{"compound": "rhombohedral ordered Sn0.4Si0.6", "space_group": "#160", "system": "neutral silicon vacancy (site 6 of 6), calculated in a cell of 30 atoms", "method": "GGA-PBEsol", "D(E) averaged from about 0.4 eV below to about 0.4 eV above E_F [states/eV per atom]": 0.203}
{"compound": "cubic ordered GaSb0.75As0.25", "space_group": "#215", "method": "DFT-LDA", "D(E) averaged from about 0.4 eV below to about 0.4 eV above E_F [states/eV per atom]": 0.036, "highest Gamma-point phonon wavenumber of the calculated cell [cm⁻¹]": 238.3, "energy of mixing ΔE_mix (reference states: GaSb and GaAs, both in space group F-43m) [meV per atom]": 21.78}
{"compound": "rhombohedral In2Al2PSb3", "space_group": "#160", "method": "GGA-PBEsol", "D(E) averaged from about 0.4 eV below to about 0.4 eV above E_F [states/eV per atom]": 0.069}
{"compound": "orthorhombic CoBi3", "space_group": "#62", "system": "indium atom occupying a bismuth lattice site (site 3 of 3), In doping level: 8.33%", "method": "GGA-PBEsol", "D(E) averaged from about 0.4 eV below to about 0.4 eV above E_F [states/eV per atom]": 0.658}
{"compound": "NbWMo2Se8", "space_group": "P-6m2", "system": "Bi substituting for Se (site 4 of 4), 1 in 24", "method": "DFT-LDA", "D(E) averaged from about 0.4 eV below to about 0.4 eV above E_F [states/eV per atom]": 0.381}
{"compound": "hexagonal KNa4Ba", "space_group": "#187", "method": "GGA-PBEsol", "D(E) averaged from about 0.4 eV below to about 0.4 eV above E_F [states/eV per atom]": 0.751}
{"compound": "rhombohedral Ga2Al2AsSb3", "space_group": "#160", "method": "GGA-PBEsol", "remark": "doubtful", "D(E) averaged from about 0.4 eV below to about 0.4 eV above E_F [states/eV per atom]": 0.038}
{"compound": "orthorhombic PbSi2Ge3", "space_group": "#44", "system": "arsenic atom occupying a germanium lattice site (next to 2 Pb and 2 Si), As doping level: 6.67%", "method": "GGA-PBEsol", "D(E) averaged from about 0.4 eV below to about 0.4 eV above E_F [states/eV per atom]": 0.160}
{"compound": "monoclinic Ti3Ta2NbC6", "space_group": "#12", "method": "GGA-PBE", "D(E) averaged from about 0.4 eV below to about 0.4 eV above E_F [states/eV per atom]": 0.313}
{"compound": "Pt2Si3C3Sn2", "space_group": "P3m1", "system": "N substituting for C (next to 1 Si), 1 in 12", "method": "GGA-PBE", "D(E) averaged from about 0.4 eV below to about 0.4 eV above E_F [states/eV per atom]": 0.229}
{"compound": "CoNi3Si2", "space_group": "Pmc21", "system": "Sb substituting for Si (next to 4 Co and 6 Ni), 1 in 8", "method": "GGA-PBEsol", "D(E) averaged from about 0.4 eV below to about 0.4 eV above E_F [states/eV per atom]": 0.516}
{"compound": "monoclinic GeCSi6", "space_group": "#8", "method": "GGA-PBEsol", "D(E) averaged from about 0.4 eV below to about 0.4 eV above E_F [states/eV per atom]": 0.047}
{"compound": "TaW2Mo2N5", "space_group": "P-6m2", "system": "neutral Mo vacancy, 40-atom cell", "method": "GGA-PBEsol", "D(E) averaged from about 0.4 eV below to about 0.4 eV above E_F [states/eV per atom]": 0.440}
{"compound": "D022 zirconium trialuminide", "space_group": "#139", "system": "neutral antisite aluminum on the zirconium sublattice, calculated in a cell of 36 atoms", "method": "GGA-PBE", "D(E) averaged from about 0.4 eV below to about 0.4 eV above E_F [states/eV per atom]": 0.346}
{"compound": "tetragonal ZrHfCN", "space_group": "#119", "method": "GGA-PBEsol", "D(E) averaged from about 0.4 eV below to about 0.4 eV above E_F [states/eV per atom]": 0.226, "energy of mixing ΔE_mix (reference states: ZrHfN2 and ZrHfC2, both in space group P4/mmm) [meV per atom]": -59.87}
{"compound": "Pd3Ni4Ge4Si", "space_group": "Fmm2", "system": "In substituting for Pd (site 1 of 2), 1 in 6", "method": "GGA-PBEsol", "D(E) averaged from about 0.4 eV below to about 0.4 eV above E_F [states/eV per atom]": 0.469}
{"compound": "tetragonal SrAl4", "space_group": "#139", "system": "lanthanum atom occupying a strontium lattice site, 1 of 5 replaced", "method": "revPBE", "D(E) averaged from about 0.4 eV below to about 0.4 eV above E_F [states/eV per atom]": 0.328}
{"compound": "monoclinic Ga7AsSb6", "space_group": "#8", "system": "sulfur atom occupying an antimony lattice site (site 3 of 6), 1 of 18 replaced", "method": "GGA-PBE", "remark": "doubtful", "D(E) averaged from about 0.4 eV below to about 0.4 eV above E_F [states/eV per atom]": 0.092}
{"compound": "fcc metallic silver", "system": "substitutional copper impurity, 1 of 27 replaced", "method": "GGA-PBE", "remark": "doubtful", "D(E) averaged from about 0.4 eV below to about 0.4 eV above E_F [states/eV per atom]": 0.269}
{"compound": "FeB-type titanium monosilicide", "system": "scandium atom occupying a titanium lattice site, Sc doping level: 25%", "method": "optB88-vdW", "D(E) averaged from about 0.4 eV below to about 0.4 eV above E_F [states/eV per atom]": 0.515}
{"compound": "rock-salt zirconium(III) nitride", "method": "GGA-PBE", "D(E) averaged from about 0.4 eV below to about 0.4 eV above E_F [states/eV per atom]": 0.324}
{"compound": "cubic Cr3Ga", "space_group": "#223", "method": "vdW-DF", "D(E) averaged from about 0.4 eV below to about 0.4 eV above E_F [states/eV per atom]": 0.665}
{"compound": "trigonal TaSiC2", "space_group": "#156", "system": "(0001) biaxial strain ε_∥ = +4.5%, ordered-cell indexing", "method": "GGA-PBEsol", "D(E) averaged from about 0.4 eV below to about 0.4 eV above E_F [states/eV per atom]": 0.411}
{"compound": "orthorhombic Ag3Zn3Ge2", "space_group": "#25", "system": "neutral zinc vacancy (site 2 of 2), calculated in a cell of 32 atoms", "method": "GGA-PBE", "remark": "doubtful", "D(E) averaged from about 0.4 eV below to about 0.4 eV above E_F [states/eV per atom]": 0.288}